r2SCAN+rVV10//rev-vdW-DF2 gives cleavage of iodine from surface-bound SiFI3, with SiFI2 and I both staying adsorbed, on Mo5Si3(110) terminated by silicon (remark: not checked against measurements) a reaction energy with each species adsorbed separately of -2.01 eV.
rev-vdW-DF2 on r2SCAN+rVV10 geometries gives the reaction Ta-N + HBr → Ta-Br + H-N of one molecule with one Ta-N bond in Ta3N5 with an amorphous structure (lowest among the bonds of this kind examined) (remark: the same calculation in r2SCAN+rVV10 missed its lab check on reaction energies; a learned potential made the glass; the search is unsure in glasses with a metal; the attacked bond doesn't fully break) a product-state energy with the free molecule plus empty glass as the zero of energy (negative = more stable) of -0.65 eV.
optB88-vdW//rev-vdW-DF2 gives H abstraction from adsorbed cyclopentadiene by the Ir(100) surface to form Cp(ads) and H(ads) (remark: not checked against measurements) a reaction energy with each species adsorbed separately of -0.65 eV.
RPBE//r2SCAN+rVV10 predicts that the reaction SnCl3* + H* → SnCl2* + HCl(g) (elimination from an adsorbed fragment; the group's Cl leaves with the other site's H) at the two atoms of one dimer (Ge-SnCl3 and Ge-H) on 2×1-reconstructed Ge(001), otherwise H-terminated (2.56 nm² surface cell) (remark: not checked against measurements; the surface rearranged as it relaxed) has a ΔE_rxn (separated products, best site found) of 0.58 eV.
optB88-vdW//rev-vdW-DF2 gives the reaction CO2* → CO* + O* on Ru(10-15) precovered with 8.9 CO per nm² (1.35 nm² cell) (remark: not checked against measurements; the layer rearranges into a higher form than its reference, and a lower one may exist; the search may have missed a lower arrangement of the layer) a reaction energy with each species adsorbed separately of -0.33 eV.
rev-vdW-DF2 predicts that the reaction N2O* → NO* + N* on Mo(110) precovered with 2.3 (Cp) per nm² (1.75 nm² cell) (remark: not checked against measurements; an adsorbed state may be short-lived; it may split as it lands) has a reaction energy with each species adsorbed separately of -1.96 eV.
r2SCAN+rVV10//rev-vdW-DF2 gives the reaction TaHCp2(NH)* → TaCp2(NH)* + H* on N-terminated ε-TaN(10-11) (remark: this method puts whole depositions too far uphill) a reaction energy with each species adsorbed separately of -0.55 eV.
r2SCAN+rVV10//rev-vdW-DF2 gives SiH4(ads) → SiH3(ads) + H(ads) on RhSi(011) (MnP structure, b < a < c), Si termination, Si precoverage 15.2 nm⁻² (surface cell area 1.58 nm²) (remark: not checked against measurements) a reaction energy with each species adsorbed separately of -1.10 eV.
rev-vdW-DF2 gives the reaction Zr(N(CH3)2)3(Cp)* + H* → Zr(N(CH3)2)2(Cp)* + HN(CH3)2* on Al-terminated D023-ZrAl3(110) (remark: this method puts whole depositions too far uphill) a reaction energy with each species adsorbed separately of -1.45 eV.
RPBE//rev-vdW-DF2 gives the reaction SiHOC(CH3)(CHC(CH3)(O))* → SiOC(CH3)(CHC(CH3)(O))* + H* on Sc/Si-terminated ScSi(010) (axes c < a < b) (remark: not checked against measurements) a reaction energy with each species adsorbed separately of -0.03 eV.
r2SCAN+rVV10//rev-vdW-DF2 gives the reaction CH3NC(CH3)NCH2* + O* → CH3NC(CH3)NCH* + OH* on the Cu(111) surface (remark: not checked against measurements) a reaction energy with each species adsorbed separately of -0.06 eV.
rev-vdW-DF2 predicts that the bond scission of adsorbed Al(CH3)F2 that gives Al(CH3)F* and F* on rhodium (100) (remark: this method puts whole depositions too far uphill) has a reaction energy with each species adsorbed separately of 0.47 eV.
ωB97M-V//r2SCAN+rVV10 gives the reaction SiH3* → SiH2* + H* (further dissociation; following SiH3(NiPr2) → SiH3* + NiPr2*; the grafted Si is bonded to one O of the surface) on clean alpha-Al2O3 (0001) (1.37 nm² surface cell) (remark: not checked against measurements) an energy of the products relative to the reactants of -0.49 eV and a ΔE_rxn, product at the best site found of -0.98 eV.
RPBE//rev-vdW-DF2 gives the reaction Al(C2H5)Cl* → AlCl* + C2H5* on Al/Cu-terminated θ-CuAl2(101) (remark: this method puts whole depositions too far uphill) a reaction energy with each species adsorbed separately of -0.02 eV.
RPBE//r2SCAN+rVV10 gives the reaction GeH3* → GeH2* + H* (decomposition of an adsorbed fragment; the group's H moves to a surface Ge atom that is three or more bonds from its site) at the two atoms of one dimer (Ge-GeH3 and Sn-H) on Ge(001) 2×1 surface without co-adsorbates (2.56 nm² surface cell) (remark: not checked against measurements) an energy of the products relative to the reactants of 0.71 eV and a ΔE_rxn, product at the best site found of -0.15 eV.
optB88-vdW//rev-vdW-DF2 gives Co(CH2CHCH2)(CO)3* dissociation to Co(CH2CHCH)(CO)3* and H* on the Co/Si-terminated CoSi(100) surface at a preadsorbed CO coverage of 3.8 nm⁻² (surface cell area 1.56 nm²) (remark: this method puts whole depositions too far uphill) a reaction energy with each species adsorbed separately of -0.13 eV.
optB88-vdW//rev-vdW-DF2 predicts that the bond scission of adsorbed CF4 that gives CF3* and F* on platinum (111) (remark: not checked against measurements) has a reaction energy with each species adsorbed separately of 0.40 eV.
PBE0-D3(BJ) on r2SCAN+rVV10 geometries gives the reaction Si-O + H2 → Si-H + H-O of one molecule with one Si-O bond in amorphous MgSiO3 (at one 1.65 Å bond picked for a low transition state, with the attacked Si bonded to 4 O, and the leaving O to 1 Si and 2 Mg at angles of 93° and 113° to the bond) (remark: the same calculation in r2SCAN+rVV10 missed its lab check on reaction energies; a learned potential made the glass; other bonds change too; the search is unsure in glasses with a metal) a product-state energy with the free molecule plus empty glass as the zero of energy (negative = more stable) of 0.98 eV.
RPBE//r2SCAN+rVV10 gives the reaction SiH2Cl* → SiHCl* + H* (decomposition of an adsorbed fragment; the group's H moves to a surface Si atom that is two bonds from its site) at the two atoms of one dimer (Si-SiH2Cl and Si-Cl) on otherwise clean Si (001)-2×1 surface with +1.5% in-plane lattice strain (2.44 nm² surface cell) (remark: not checked against measurements; a bare dimer is flat rather than buckled in some state; on this stretched face a flat dimer may be lower; the reference surface relaxed to a lower form) a ΔE_rxn, product at the best site found of -0.78 eV.
rev-vdW-DF2//r2SCAN+rVV10 gives the ligand transfer Cl* + Hdmae → dmae* + HCl (dmae = 2-dimethylaminoethoxide), which hands dmae to a top Hf atom (originally bonded to 4 O and 3 Cl) on Cl-terminated (-111) surface of monoclinic HfO2 with 9.2 Cl atoms per nm² (1.31 nm² surface cell) (remark: not checked against measurements; a far lower form of the product probably exists; includes the strain of a crowded layer) a reaction energy from the separated reactants to the separated products of -0.55 eV, a ΔE_rxn (separated reactants → adsorbed products, before desorption) of -0.84 eV and an energy of the desorbed gaseous product relative to its adsorbed state of 0.28 eV.
r2SCAN+rVV10 gives the reaction Si-C + HCl → Si-Cl + H-C of one molecule with one Si-C bond in Si42C10O64 model of amorphous silicon oxycarbide containing 9 at.% carbon and no hydrogen (for a single 1.88 Å bond picked because its product lies low, with 3 O and 1 C on the attacked Si and 4 Si on the leaving C, at 108°, 110° and 128° to the bond) (remark: this method missed its lab check on reaction energies; the glass is a bond-switching model) a product-state energy with the free molecule plus empty glass as the zero of energy (negative = more stable) of -1.84 eV.
HSE06-D3(BJ)//r2SCAN+rVV10 predicts that the reaction O-Si(OEt)3* + O → O-Si(OEt)2(OCHMe)* + OH (hydrogen abstraction by a radical; following O-H* + Si(OEt)4 → O-Si(OEt)3* + EtOH; the grafted Si is bonded to one O of the surface) on α-cristobalite SiO2(101) with 4.9 single silanols per nm² (1.63 nm² cell) (remark: not checked against measurements) has a reaction energy from separated reactants to separated products of -0.22 eV, an energy of the adsorbed products relative to the separated reactants, prior to desorption of -0.42 eV and an energy change on desorption of the product molecule (adsorbed → gas) of 0.20 eV.
RPBE//rev-vdW-DF2 predicts that cleavage of iodine from surface-bound AlHI2, with AlHI and I both staying adsorbed, on Ni2Al3(10-11) terminated by aluminum (remark: this method puts whole depositions too far uphill) has a reaction energy with each species adsorbed separately of -0.42 eV.
RPBE//rev-vdW-DF2 gives the reaction NiCp(NO)* → Ni(cyclo[CCHCHCHCH])(NO)* + H* on Ni/Si-terminated NiSi(010) (axes b < a < c) (remark: this method puts whole depositions too far uphill; an adsorbate's ring lies on the surface, and has nearly left its metal) a reaction energy with each species adsorbed separately of 0.33 eV.
r2SCAN+rVV10//rev-vdW-DF2 gives the reaction Al(C2H5)F* → AlF* + C2H5* on Al/Ru-terminated RuAl(110) (remark: this method puts whole depositions too far uphill; the slab's lower magnetic state isn't used) a reaction energy with each species adsorbed separately of -0.43 eV.
RPBE//rev-vdW-DF2 predicts that the reaction SiH2Cl2* → SiHCl2* + H* on Si-terminated NbSi2(10-12) precovered with 7.8 CH3O per nm² (1.53 nm² cell) (remark: not checked against measurements; the surface itself rearranges; an adsorbed state may be short-lived; it may split as it lands) has a reaction energy with each species adsorbed separately of 2.11 eV.
rev-vdW-DF2//r2SCAN+rVV10 gives the reaction N-H* + BCl3 → N-BCl2* + HCl (first ligand exchange) on TiN(111) terminated by a full NH layer at the next N lattice sites (0.93 nm² surface cell) (remark: not checked against measurements) a reaction energy from separated reactants to separated products of -0.77 eV, a ΔE_rxn from the separated reactants to the adsorbed products, prior to desorption of -1.08 eV and an energy needed to release the adsorbed product into the gas phase of 0.31 eV.
r2SCAN+rVV10 gives the reaction Si-O + H2S → Si-SH + H-O of one molecule with one Si-O bond in PSG with a cation fraction P/(P + Si) of 1/9 (model Si32P4O74) (single reaction site picked for a low TS: breaking bond 1.62 Å, first shell of attacked Si 4 O, first shell of leaving O 2 Si, angle at leaving atom 132°) (remark: this method missed its lab check on reaction energies; the glass is a bond-switching model) a product-state energy with the free molecule plus empty glass as the zero of energy (negative = more stable) of 0.38 eV.
r2SCAN+rVV10//rev-vdW-DF2 predicts that AlH(CH3)2* → Al(CH3)2* + H* on Al/Ni-terminated NiAl(110) with 3.0 Me-amd per nm² (1.64 nm² cell, Me-amd: N,N'-dimethylacetamidinate) (remark: this method puts whole depositions too far uphill) has a reaction energy with each species adsorbed separately of -0.62 eV.
RPBE//rev-vdW-DF2 predicts that adsorbed CH2CCHCCH → adsorbed CH2CCHCC + adsorbed H on η2-CuAl(001) with Al/Cu termination, lattice axes labelled so that b < c < a (remark: not checked against measurements) has a reaction energy with each species adsorbed separately of 0.13 eV.
r2SCAN on r2SCAN+rVV10 geometries predicts that the reaction Si-O + HBr → Si-Br + H-O of one molecule with one Si-O bond in non-crystalline SiO2 with 1 mol of OH per 6 mol of Si (simulation cell Si36O75H6) (scission of a representative 1.59 Å bond, with 4 O around the attacked silicon and 2 Si subtending 172° at the leaving oxygen) (remark: the same calculation in r2SCAN+rVV10 missed its lab check on reaction energies; the glass is a bond-switching model; the attacked bond doesn't fully break) has a product-state energy with the free molecule plus empty glass as the zero of energy (negative = more stable) of 1.63 eV.
r2SCAN+rVV10 predicts that the reaction Ti-O + H2S → Ti-SH + H-O of one molecule with one Ti-O bond in TiO2 with an amorphous structure (averaged over 3 representative bonds) (remark: this method missed its lab check on reaction energies; a learned potential made the glass; the search is unsure in glasses with a metal; many such bonds gave no path; at some sites the attacked bond doesn't fully break; at some sites it includes a lasting rearrangement of the glass) has a product-state energy with the free molecule plus empty glass as the zero of energy (negative = more stable) of 2.01 eV.